- α-cristobalite SiO2(101) with 4.9 single silanols per nm², reaction O-Hf(OEt)3* + H2O → O-Hf(OH)(OEt)2* + EtOH (co-reactant's ligand exchange; following O-H* + Hf(OEt)4 → O-Hf(OEt)3* + EtOH; the grafted Hf is bonded to one O and one OH of the surface), 1.63 nm² cell: r²SCAN+rVV10 (remark: this method missed its lab check on barriers) activation barrier (from the adsorbed state) 0.39 eV, transition-state energy (relative to the separated reactants) -0.53 eV, reverse barrier (from the adsorbed products) 0.19 eV, overall barrier (largest rise from any state to a later one, desorption included) 1.41 eV
- gas-phase dissociative ionization e⁻ + MoOCl(NMe2) → MoCl(NMe2)⁺ + O + 2 e⁻: r²SCAN-D4//ωB97X-D3(BJ) (remark: not checked against measurements; a ground state's spin is unsure) thermochemical threshold energy at 0 K 13.43 eV
- wurtzite Al₀.₇₅Sc₀.₂₅N with 16.7% Ga on the cation sublattice, film orientation (0001), -3% biaxial strain, single quasi-random Al₂₈Sc₁₂Ga₈N₄₈ supercell, mono-domain: DFT (r2SCAN) (remark: the same calculation in r2SCAN+rVV10 missed its lab check) piezoelectric constant d33,f of a clamped film (along its normal) 3.37 pm/V
- bare Pnma-NiSi(010) (shortest cell edge along b), surface Si atom (bonded to 4 Ni and Si, and to Si of the adsorbate; 0.1 Å above the adsorbate-free surface's top heavy atom) beside reacted SiH4 (split into SiH3 (on Ni and Si) and H (on Si)), adsorbed at a surface density of 0.89 × 10¹⁴ per cm²: r²SCAN ΔSCF on r²SCAN+rVV10 geometries (remark: its lab check passed, but had no case like this; the thin slab distorts; the surface is metastable, as it has a lower form; other products may be lower) core-level Si 2p3/2 binding energy (from the Fermi level, calibrated to one measured line) 99.23 eV, core-level Si 2p3/2 binding-energy shift (relative to the substrate's own line) -0.33 eV, initial-state part of the Si 2p3/2 shift (relative to the substrate's own line) -0.27 eV, final-state (screening) part of the Si 2p3/2 shift (relative to the substrate's own line) -0.06 eV
- amorphous Si₃N₄ with 4.3×10¹⁴ cm⁻² NH₂ and 4.3×10¹⁴ cm⁻² NH, reaction N-H* + MoO2Cl2 → N-MoO2Cl* + HCl at a full inhibitor layer of 1,2-ethanedithiol (bound by ethanedithiol + NH2* → C2H5S2* + NH3; 3.4 per nm²), less one molecule per cell,, lateral cell area 1.16 nm², under 10 Pa of gas: transition-state theory on r²SCAN+rVV10 (remark: not checked against measurements; an unconfirmed saddle; its edge-sharing tetrahedra may be unusually reactive; one patch of a glass that a learned potential made; the reference layer relaxed to a lower form; the slab has a lower form; with estimated vibrations) log10 of the net rate per site in s⁻¹, ignoring competing reactions (250 °C) -3.0, log10 of the net rate per site in s⁻¹, ignoring competing reactions (400 °C) -2.7, log10 of the net rate per site in s⁻¹, ignoring competing reactions (550 °C) -2.5
- gas-phase ion-pair formation e⁻ + OsCp2 → OsCp⁺ + Cp⁻ + e⁻: B2GP-PLYP-D3(BJ)//ωB97X-D3(BJ) (remark: not checked against measurements) thermochemical threshold energy at 0 K 11.20 eV
- transition state of the gas-phase reaction Si(CH3)3(NHSi(CH3)3) + Si(OH)3(Si(OH)3) → Si(CH3)3(Si(OH)3) + Si(CH3)3(NHSi(OH)3), singlet path; second reactant: a molecular model of an oxygen vacancy, which is an Si-Si bond; surface modeled: silica: ωB97X-D3(BJ) Si-N distance (breaking bond) 1.90 Å, Si-N Mayer bond order (breaking bond) 0.73, Si-Si distance (breaking bond) 3.23 Å, Si-Si Mayer bond order (breaking bond) 0.12, Si-Si distance (forming bond) 2.94 Å, Si-Si Mayer bond order (forming bond) 0.50
- gaseous ZnEt2(PMe3)⁻, doublet, in loosely held pieces, anion of: diethyl(trimethylphosphine)zinc: ωB97X-D3(BJ) (remark: the ion is at best metastable) zero-point energy 6.570 eV
- Ga in place of one Al atom 4.2 Å below the Al/Ni-terminated NiAl(110) surface: r²SCAN+rVV10 on rescaled rev-vdW-DF2 geometries (remark: the same calculation in rev-vdW-DF2 missed its lab check on pure metals) substitution energy (Ga taken from gaseous GaH3 minus 3/2 H2, Al returned to solid Al) -0.99 eV
- Cu(111) (fcc)/TiSi(010) (FeB-type) contact, listed bottom to top, 12:2 surface-cell match, strain ≤ 0.7%, close-packed rows parallel: DFT (r2SCAN) (remark: this method missed its lab check; an idealized interface; it has moments that may be an artifact) work of adhesion (between the lower Cu and the upper TiSi) 2.62 J/m²
- amorphous In-Ga-Zn oxide (In:Ga:Zn = 4:2:3), O atom (bonded to 2 In and 2 Ga; 3.37 Å from the defect) at an O vacancy holding one H (charge -1; as H on metal; the missing O was bonded to 2 In and 2 Ga; nearest metals In at 1.5 Å, Zn at 1.7 Å, In at 2.3 Å, Ga at 2.8 Å and Ga at 3.7 Å): DFT (r2SCAN) (remark: such values missed their lab check; a learned potential made the glass; metals trap two of the electrons, and in HSE06 such forms are almost never as stable as charge +1) quadrupole coupling C_Q of ¹⁷O 2.67 MHz, field-gradient asymmetry η 0.61
- aqueous-phase oxidation of Si(GeH₃)F₂-GeH₃ (a cluster representing SiGe) at the Si-Ge bond by the HO₂⁻ ion, 3 additional explicit water molecules, 1 M etchant, stepwise oxidation: ωB97M-V/SMD//B3LYP-D4 (remark: this method missed its lab check) Gibbs energy of the reactant complex relative to the separated reactants (25 °C) 23.1 kJ/mol, Gibbs energy of the intermediate relative to the separated reactants (adduct, 25 °C) -44.5 kJ/mol, Gibbs energy of the second transition state relative to the separated reactants (Ge-O forms, Si-Ge breaks, O-O breaks and H transfer, 25 °C) -16.5 kJ/mol, Gibbs energy of the product complex relative to the separated reactants (25 °C) -516.2 kJ/mol
- an isolated pair of neutral Li and Nb atoms, lowest electronic state found, relative to the separate atoms: scalar-relativistic LDA (remark: not checked against measurements) interaction energy (1.4 Å apart) 4.115 eV, interaction energy (1.5 Å apart) 2.812 eV, interaction energy (1.6 Å apart) 1.909 eV, interaction energy (1.8 Å apart) 0.248 eV, interaction energy (2 Å apart) -0.610 eV, interaction energy (2.2 Å apart) -1.087 eV
- aqueous conversion of [Bi(NH3)4(H2O)4]³⁺ (distorted dodecahedral, singlet) to [Bi(NH3)4(H2O)]³⁺ (square pyramidal, singlet), water in the balanced reaction taken as liquid: ωB97M-V/SMD//B3LYP-D4 with no outer waters (remark: not checked against measurements) standard Gibbs energy change at 25 °C -4.3 kJ/mol
- the reaction BHF* → BH* + F* on Mo(111): harmonic transition-state theory on rev-vdW-DF2 (remark: this method missed its lab check on barriers) log10 of the forward rate constant in s⁻¹ (200 °C) 9.4, log10 of the forward rate constant in s⁻¹ (300 °C) 10.0, log10 of the forward rate constant in s⁻¹ (400 °C) 10.5, log10 of the backward rate constant in s⁻¹ (300 °C, per site at unit coverages) 5.7
- diffusion of the Co self-interstitial along the Σ11 (113)[1-10] symmetric tilt grain boundary in fluorite CoSi2: RPBE (remark: not checked against measurements) segregation energy from the same defect in bulk CoSi2 (negative if bound) 0.06 eV